DFT results

| Formula | Space group | System | Method | Remark | Result |
|---|---|---|---|---|---|
| LiLaGe₂ | #62 | geometry optimized at the r²SCAN level, axis convention b < a < c | LAK + Boltzmann transport with a constant mean free path | not checked against measurements | transverse orbital magnetoresistance Δρ/ρ (averaged over three axes, with field times mean free path at 100 T nm) 2.1 %; transverse orbital magnetoresistance Δρ/ρ (averaged over three axes, with field times mean free path at 1000 T nm) 62 %; longitudinal orbital magnetoresistance Δρ/ρ (averaged over three axes, with field times mean free path at 100 T nm) 0.70 %; longitudinal orbital magnetoresistance Δρ/ρ (averaged over three axes, with field times mean free path at 1000 T nm) 15 % |
| D0a TiCu₃ | - | after r2SCAN structural relaxation, unit cell with a < c < b | hybrid DFT (HSE06) | - | ballistic conductance per area (across the (111) plane) 0.618 ×10¹⁵ S/m² |